the tetragonal Ti2RhSi2(100) surface (P4/mbm, #127) (thickness t = 6.1 Å) was studied in r2SCAN meta-GGA, where its average DOS within approximately ±0.2 eV of the Fermi level equals 0.749 states/eV per atom.